Simulation summary

Formula; Space group; System; Method; Remark; Result
W(110) with adsorbed SiH₃Br; -; -; detailed balance with unit sticking on RPBE//rev-vdW-DF2; "the same calculation in rev-vdW-DF2 missed its lab check on binding energies; some starts fell apart, so it may be short-lived"; "log10 of the desorption rate constant in s⁻¹ (200 °C) -5.5; log10 of the desorption rate constant in s⁻¹ (300 °C) -1.6; log10 of the desorption rate constant in s⁻¹ (400 °C) 1.0"
gas-phase reaction Ti(OMe)4(OH2) → Ti(OMe)4 + H2O; -; -; ωB97M(2)//PBE0-D3(BJ); not checked against measurements; bond dissociation enthalpy at 298 K 36.9 kJ/mol
polar orthorhombic (Pca21) HfO2 with Sc on 12.5% of the cation sites and Ta on 12.5% of the cation sites; -; stress-free, one quasi-random Hf24Sc4Ta4O64 cell; HSE06; not checked against measurements; "lattice constant a 5.230 Å; lattice constant b 5.007 Å; lattice constant c 5.043 Å"
initially bare Mo(110), after adsorbing 14.3 S per nm²; -; 0.84 nm² cell; r2SCAN+rVV10; a rebuilt layer, which a real surface needn't reach; number of broken back bonds in the cell 9
gas-phase ligand exchange TiCpCl3 + Si2H6 → TiHCpCl2 + SiH3SiH2Cl; -; -; PW6B95-D3(BJ)//ωB97X-D3(BJ); not checked against measurements; activation enthalpy at 298 K (from separated reactants, singlet path) 95.3 kJ/mol
bare Rh(111); -; "surface Rh atom (bonded to 9 Rh, and to Si of the adsorbate; level with the adsorbate-free surface's top heavy atom; one of 2 alike) beside reacted SiMe3Cl (split into C2H6Si (on Rh), CH3 (on Rh) and Cl (on Rh)), coverage 1.01 per nm²"; r2SCAN ΔSCF on r2SCAN+rVV10 geometries; "its lab check passed, but had no case like this; other products may be lower"; "core-level Rh 3d5/2 binding energy (from the Fermi level, calibrated to one measured line) 306.77 eV; core-level Rh 3d5/2 binding-energy shift (relative to the substrate's own line) -0.45 eV; initial-state part of the Rh 3d5/2 shift (relative to the substrate's own line) -0.49 eV; final-state (screening) part of the Rh 3d5/2 shift (relative to the substrate's own line) 0.04 eV"
α-cristobalite SiO₂(101) surface with 4.9 single silanol groups per nm²; -; "band of the bend of OH bonded to two Hf (mixed with the Hf-O stretch of OH bonded to two Hf; the lower in wavenumber of 2 such; one mode per cell) at the reacting site after the step Hf-O-H* + HfCl4 → Hf-O-HfCl3* + HCl (earlier: HfCl4 binds at O-H and loses Cl as HCl, then H2O replaces the grafted group's Cl with OH, releasing HCl (three times)), 1.6 nm² surface cell"; rev-vdW-DF2; "such values missed their lab check in r2SCAN+rVV10; the product may have lower forms"; harmonic wavenumber 458 cm-1
F5 Nb2; Im3̄m; -; r2SCAN+rVV10//rev-vdW-DF2; "not checked against measurements; has imaginary modes; open d shells are described poorly without a U"; formation energy -3.0 eV/atom